r2SCAN predicts that K2Au4S3 (space group P-421m) has a formation energy of -0.6 eV per atom.